We ran PBE0 on In4GaP4As (space group Cm) and found that its calculated widest gap near the Fermi level is 1.379 eV and its calculated gap between filled and empty levels is 1.379 eV.
We ran PBEsol on BaTe$_{2}$O$_{6}$ (space group Cmcm, No. 63) and found that its energy of formation is -1.60 eV/atom.
When a NbPS(001) slab (space group Immm, No. 71) (slab thickness = 12.0 Å) is calculated with PBE, the surface energy is 1.15 J/m2.
When a neutral Au vacancy (10-fold site) in Sc3Au3Ga8 (space group C2/m) (28-atom cell, from the pure elements) is calculated with MACE-MPA-0 (machine-learned potential), the defect formation energy is 0.53 eV.
When an ordered Mg$_{0.6}$Zn$_{0.4}$O(001) slab (space group Immm, No. 71) (slab thickness = 15.0 Å) is calculated with PBEsol, the calculated smallest direct gap is 1.334 eV.
We ran PBE on Sb substituting for Te (site 2 of 3) in Hg2Zn4Se3Te3 (space group P3m1) (1 in 9) (remark: doubtful: it includes the strain energy of another functional's geometry) and found that its substitution energy is 1.06 eV.
When Zn$_{4}$CdMgO$_{6}$ (space group Cm, No. 8) is calculated with vdW-DF-cx (remark: doubtful: it includes the strain energy of another functional's geometry), the energy of formation is -1.69 eV/atom.
We ran PBE on ordered Ga$_{0.75}$Al$_{0.25}$Sb (space group Cm, No. 8) and found that its shear modulus (Hill average) is 28.38 GPa, its Young's modulus (Hill average) is 70.41 GPa, its Poisson's ratio (Hill average) is 0.240, its Vickers hardness (empirical estimate) is 4.286 GPa, its longitudinal speed of sound in a polycrystal is 4.077 km/s and its transverse speed of sound in a polycrystal is 2.383 km/s.
We ran BLYP on Cs$_{2}$FI (space group P4/mbm, No. 127) and found that its energy of formation is -2.35 eV/atom.
When a rock-salt BiLu(001) slab (space group Fm$\bar{3}$m, No. 225) (slab thickness = 15.6 Å) is calculated with PBE, the mean distance to the nearest neighbour is 3.067 Å, the distance between the film's outermost nuclei is 12.81 Å and the shortest distance between two atoms is 2.999 Å.
When an ordered TiGa$_{0.5}$Al$_{0.5}$(110) slab (space group P4/mmm, No. 123) (slab thickness = 4.0 Å) is calculated with PET-OMat-S (machine-learned potential), the surface energy is 1.44 J/m2.
We ran PBE on the (11-20) surface of TiHfCN (space group R3m) (9.4 Å film) (remark: doubtful: it includes the strain energy of another functional's geometry) and found that its surface energy is 3.11 J/m2.